Calculated properties

## RbErZnTe3 (Cmcm)
r2SCAN+rVV10 results
cell volume per atom: 33.3 Å³ per atom

## C13H11ClN2O2 (P-1, No. 2)
r2SCAN+rVV10 results
cell volume per atom: 9.6 Å³ per atom

## SrWON2 (P1, No. 1)
r²SCAN results
cell volume per atom: 12.9 Å³ per atom

## neodymium(III) iodate (P21/c, No. 14)
r²SCAN results
cell volume per atom: 15.5 Å³ per atom

## Tl4Au6S5 (P31m, No. 157)
r2SCAN+rVV10 results
cell volume per atom: 25.6 Å³ per atom

## BaYCrO4 (Pnma)
r2SCAN+U results
cell volume per atom: 13.5 Å³ per atom

## Sc2Co3 (Immm, No. 71)
r²SCAN results
cell volume per atom: 15.3 Å³ per atom

## AcCmN2 (R-3m)
r²SCAN results
cell volume per atom: 18.4 Å³ per atom

## Ba2PuAmO6 (Fm-3m, No. 225)
r²SCAN results
cell volume per atom: 17.0 Å³ per atom

## Mg2Rh5SiP2 (P4/mbm, No. 127)
r²SCAN results
cell volume per atom: 14.1 Å³ per atom

## Cd2At3Br (Pmm2, No. 25)
r2SCAN+rVV10 results
cell volume per atom: 40.6 Å³ per atom

## BiCr2SbO8 (Cmmm)
r2SCAN+U results
cell volume per atom: 11.3 Å³ per atom

## In3Te2Se2 (C2/m, No. 12)
r2SCAN+rVV10 results
cell volume per atom: 27.8 Å³ per atom

## CoTi3Sn2(PO4)6 (P1, No. 1)
r2SCAN+U results
cell volume per atom: 13.0 Å³ per atom

## ordered Cs0.75K0.25Br (Cmmm, No. 65)
r2SCAN+rVV10 results
cell volume per atom: 44.1 Å³ per atom

## Fr2KMo3F12 (R-3m, No. 166)
r2SCAN+U results
cell volume per atom: 19.2 Å³ per atom